DFT results

amorphous GaZnO_x (Ga/Zn = 2/1), Ga atom (neighbours O at 1.86, 1.86, 1.89 and 1.94 Å; nearest metal Ga at 3.09 Å; 4.28 Å from the defect) at an O vacancy (charge +1; the missing O was bonded to 2 Ga and 2 Zn; nearest metals Ga at 1.8 Å, Ga at 2.0 Å, Zn at 2.5 Å, Zn at 2.5 Å and Zn at 2.8 Å) / HSE06 on r2SCAN geometries (remark: not checked against measurements; a learned potential made the glass; this method's Ga and In couplings were 30 to 70% too small in two measured radicals; the isotropic part lacks core polarization; this form is never the stable one in HSE06) / A_iso(⁶⁹Ga) 382 MHz / gallium-69 principal hyperfine value of least magnitude 373 MHz / ⁶⁹Ga hyperfine tensor eigenvalue of second-largest magnitude 374 MHz / ⁶⁹Ga hyperfine coupling A_zz (largest-magnitude principal value) 399 MHz
glassy Ga2O3, Ga atom (neighbours O at 1.88, 1.92 and 1.93 Å; nearest metal Ga at 3.06 Å; 1.87 Å from the defect) with the most spin in its sphere at an O vacancy (charge +1; the missing O was bonded to 3 Ga; nearest metals Ga at 1.9 Å, Ga at 2.4 Å, Ga at 3.0 Å, Ga at 3.2 Å and Ga at 3.7 Å) / r2SCAN meta-GGA (remark: not checked against measurements; a learned potential made the glass; this method's Ga and In couplings were 30 to 70% too small in two measured radicals; the isotropic part lacks core polarization; this form is never the stable one in HSE06) / A_iso(⁶⁹Ga) 3911 MHz / gallium-69 principal hyperfine value of least magnitude 3832 MHz / ⁶⁹Ga hyperfine tensor eigenvalue of second-largest magnitude 3834 MHz / ⁶⁹Ga hyperfine coupling A_zz (largest-magnitude principal value) 4068 MHz